Computed values

Neutral H at an interstitial site in Ta₄VCrC₄ [R3̄m] (40-atom cell, from the pure elements) was studied in PET-OMat-S (machine-learned potential), where its formation enthalpy equals 0.0 eV.
Within HSE, a neutral Nb vacancy (next to 5 Al, 7 Co and 4 Nb) in NbCoAl [Amm2] (36-atom cell, from the pure elements) (remark: doubtful: it includes the strain energy of another functional's geometry) is found to have a formation enthalpy of 3.0 eV.
A neutral O vacancy (next to 1 Hf and 1 Zr) in Hf₃ZrO₈ [I4̄2m] (24-atom cell, from the pure elements) was studied in GGA-PBEsol, where its formation enthalpy equals 6.1 eV.
Within r2SCAN+D4, neutral Cu at an interstitial site in FrLiPo [P4/nmm] (24-atom cell, from the pure elements) is found to have a formation enthalpy of 3.5 eV.
Within LDA, a neutral Cu vacancy in HfCu2Al [P63/mmc] (32-atom cell, from the pure elements) (remark: doubtful: it includes the strain energy of another functional's geometry) is found to have a formation enthalpy of 1.8 eV.
Within OFR2, neutral Ar at an interstitial site in Ti₃N [P6₃22] (24-atom cell, N-rich) (remark: doubtful: it includes the strain energy of another functional's geometry) is found to have a formation enthalpy of 6.2 eV.
A neutral Pt vacancy (12-fold site) in Pt₅InGe [P4/mmm] (28-atom cell, from the pure elements) was studied in MS-PBEl (remark: doubtful: it includes the strain energy of another functional's geometry), where its formation enthalpy equals 0.7 eV.
A neutral Au vacancy in RhNiAuIn [F-43m] (32-atom cell, from the pure elements) was studied in MACE-MPA-0 (machine-learned potential), where its formation enthalpy equals 1.3 eV.